Calculated properties

At the OFR2 level, monoclinic La6AsPSe4 [C2/m, No. 12] (remark: doubtful: it includes the strain energy of another functional's geometry) shows a formation energy of -2.05 eV/atom. According to rVV10, trigonal Zr3S5Te [P3m1, No. 156] (at 1.5 GPa) has a V/N of 23.4 Å3/atom.